Formula  System  Functional  Remark  O 1s XPS binding energy referred to the vacuum level of the surface before adsorption and calibrated to a single measured peak [eV]  XPS chemical shift of O 1s from the substrate component [eV]
α-cristobalite SiO2(101) with 4.9 single silanols per nm²  O atom (in C9H17N2O3Zr; bonded to H and O; accepting an H bond from O, donating an H bond to O) of the adsorbed product of the step O-Zr(C5H5)(NMe2)2* + O3 → O-Zr(C5H5)(NMe2)(NMeCH2-OOOH)* (earlier: ZrCp(NMe2)3 binds at O-H and loses NMe2 as HNMe2), coverage 0.61 per nm²  PBEsol ΔSCF on r2SCAN+rVV10 geometries  its lab check passed, but had no case like this; the product may have lower forms; less sure, as electrons probably drifted into a level that the hole pulls down  539.10  1.16
hydroxylated (001) face of monoclinic-phase HfO$_{2}$ bearing 7.6 bridging OH groups per square nanometer  surface O atom (bonded to H and 2 Hf, and to Hf of the adsorbate; 0.2 Å above the adsorbate-free surface's top heavy atom) beside the adsorbed product of the step O-Hf(NEtMe)3* + H2O → O-Hf(NEtMe)2(OH)* + HNEtMe (earlier: Hf(NEtMe)4 binds at O-H and loses NEtMe as HNEtMe), coverage 0.95 per nm²  PBEsol ΔSCF on r2SCAN+rVV10 geometries  its lab check passed, but had no case like this; the product may have lower forms  537.30  1.89